Computed values

[Pt(NO₃)(H₂O)₃]+ in water, square planar, singlet, ligand bound by 1 O; ligand, in any protonation state: nitrate by ωB97M-V/SMD//B3LYP-D4 with no outer waters -> Pt–O(ligand) WBI 0.41, lowest Pt–OH2 Wiberg bond index 0.36, max Wiberg BO for Pt–aqua bonds 0.39
parallel bilayer of H-MoTe2 midway between AbA BcB and AbA CaC stacking, at +1% biaxial strain, sites lettered from the bottom, anions in capitals by r²SCAN+rVV10 (remark: not checked against measurements) -> energy relative to AbA BcB stacking 19.44 meV per unit cell, interlayer gap Δz between the interfacial atomic planes 3.682 angstrom